r²SCAN predicts that BaAuSi [Pmmm, No. 47] has a volume of 27.4 Å³/atom. RPBE predicts that Sr2Al2O5 [Ima2] (compare: mixture) has a volume in RPBE of 13.16 Å³ per atom and a formation energy in RPBE of -2.724 eV per atom. HSE with spin-orbit coupling, exact exchange interpolated by composition predicts that AlIn₃Sb₄ under +1.6% strain has a height of the lowest X or L valley of 0.411 eV. r²SCAN+rVV10 predicts that SrPbF₄ [P4/nmm, No. 129] has a hole self-trapping energy of 1.38 eV, a depth of the self-trapped hole's level of 2.97 eV and a hole hopping barrier of 0.41 eV. PBE-D4 gives Mn(difluoropyrazine)[Pt(CN)4] at +0.9% strain a binding of SO2 of 64.7 kJ/mol, a binding of CO2 of 35.2 kJ/mol, a largest sphere that passes of 4.1 Å and an empty share of the volume of 53.6 %. GGA-PBE predicts that CsPt₂Ge₂ [I4/mmm, No. 139] has a density of 8.50 g/cm³, an energy above competing phases of -48 meV/atom, a cohesive energy of 4.30 eV/atom and a states at Fermi level of 0.62 per eV per atom. r²SCAN predicts that a Ba₄Pt₃Au(101̄0) slab [P3̄m1, No. 164] has a surface energy of 0.55 J/m2. r²SCAN gives Ca₂BeH₆ [Fm3̄m, No. 225] a binding energy of a hydrogen-like donor of 40.70 meV, an orbital radius of a hydrogen-like donor of 11.9 Å and a static permittivity that screens a point charge of 14.8. r²SCAN gives CaRu₆SiP₃ [P6̄m2, No. 187] a volume of 14.1 Å³/atom. phonons at Γ and the response to a field (r²SCAN+rVV10) gives LaTiSbO₆ [P312, No. 149] (temperature: 300, carriers: electrons, doping: 19) a static permittivity, as AMSET was given it of 20.8 and a polar phonon's effective energy of 55 meV. r²SCAN+D4 predicts that kyawthuite (BiSbO₄) [C2/c, No. 15] has a holes' least distance to the next band, among the states near their edge of 0.02 eV, a hole mass in the lightest direction of 1.60 mₑ, a hole mass in the heaviest direction of 7.00 mₑ and a holes' distance to the next band at their edge of 0.24 eV. r²SCAN predicts that B20 RhSn has a theoretical band gap of 0.00 eV. r²SCAN gives Tb₂Cu₂In [P4/mbm, No. 127] a density of 8.82 g/cm³, an energy above competing phases of -28 meV/atom and a states at Fermi level of 0.69 per eV per atom. r²SCAN predicts that a TbBe₂Si₂(112) slab [I4/mmm, No. 139] has a surface energy of 0.83 J/m2. HSE06+D3 predicts that sulvanite-type Cu₃TaTe₄ has a theoretical band gap of 1.65 eV. r²SCAN predicts that the (10-14) surface of Ga5Al(BO3)6 [P-3] has an ionization energy of 7.77 eV.